Simulation summary

Formula & Space group & Case & Theory & Remark & E$_{surf}$ [J m-2] \\
\hline
CoFe(11$\bar{2}$0) & No. 187 & t$_{film}$ = 4.9 Å & LDA & doubtful: it includes the strain energy of another functional's geometry & 4.02 \\
ZnSiN$_2$(11$\bar{2}$0) & No. 160 & t$_{film}$ = 4.6 Å & PET-MAD-S 1.6+D3(BJ) (machine-learned potential) & - & 1.77 \\
Li$_4$WO$_4$(101) & No. 87 & t$_{film}$ = 11.6 Å & PBEsol & - & 0.34 \\
BeSnAs$_2$(11$\bar{2}$0) & No. 160 & t$_{film}$ = 3.9 Å & LDA & - & 0.68 \\
LuF3 & P-3c1 & (0001) surface, 10.3 Å film & optB88-vdW & doubtful: it includes the strain energy of another functional's geometry & 0.74 \\
TiPtNiAl$_3$(010) & No. 38 & t$_{film}$ = 7.8 Å & PBEsol & - & 1.85 \\
AlBN$_2$(010) & No. 26 & t$_{film}$ = 20.1 Å & PBE & doubtful: it includes the strain energy of another functional's geometry & 2.79 \\
BiSb(11$\bar{2}$0) & No. 160 & t$_{film}$ = 11.1 Å & rSCAN & doubtful: it includes the strain energy of another functional's geometry & 0.39 \\
RuNiAl$_2$(110) & No. 123 & t$_{film}$ = 6.3 Å & PBEsol & - & 2.17 \\
CaAgNiP2 & I-4m2 & (100) surface, 8.1 Å film & PBEsol & - & 0.95 \\
hexagonal close-packed Re(11$\bar{2}$0) & - & t$_{film}$ = 4.1 Å & PBEsol & - & 3.72 \\
Na$_2$CdSnTe$_4$(100) & No. 121 & t$_{film}$ = 12.3 Å & PBEsol & - & 0.19 \\
C54 TiSi$_2$(010) & - & t$_{film}$ = 10.3 Å & PBEsol & doubtful: it includes the strain energy of another functional's geometry & 2.16 \\
HfTi2 & P-6m2 & (11-20) surface, 11.6 Å film & PBEsol & - & 2.11 \\
W$_3$GeSi$_5$(100) & No. 42 & t$_{film}$ = 6.8 Å & PBEsol & - & 2.41 \\
ZrTi2N3 & P-3m1 & (10-10) surface, 5.4 Å film & PET-OMat-S (machine-learned potential) & - & 2.51 \\